First-principles data

trigonal Zn3HgMg2Se6 in P3m1; DFT (r2SCAN); volume: 25.0 Å³ per atom
rhombohedral InTi2S in R3m; DFT (PBEsol); volume: 17.2 Å³ per atom
rhombohedral Zr2CAs in R3m; mBEEF; volume: 16.3 Å³ per atom
tetragonal Mo2W2Ge3Si5 in P4mm; DFT (r2SCAN); volume: 14.0 Å³ per atom
ScO2 in P-1; DFT (r2SCAN); volume: 10.9 Å³ per atom
cubic Cs2NaInCl6 (cesium sodium indium chloride) in Fm-3m; TM; volume: 28.5 Å³ per atom
trigonal TiSi2C3 in P3m1, at 20 GPa; TM; volume: 10.3 Å³ per atom
hexagonal HfBaAs2 in P63/mmc; WC; volume: 25.6 Å³ per atom
trigonal Al8Sr3Ba in P3m1; OFR2; volume: 23.7 Å³ per atom
rhombohedral BiP3 in R3; MACE-MPA-0 (machine-learned potential); volume: 24.2 Å³ per atom
trigonal Cs3H2I in P-3m1; r²SCAN+rVV10; volume: 38.7 Å³ per atom
tetragonal Al2InP2As in I-4m2, -4.5% biaxial strain in the (110) plane; r²SCAN+D4; volume: 21.6 Å³ per atom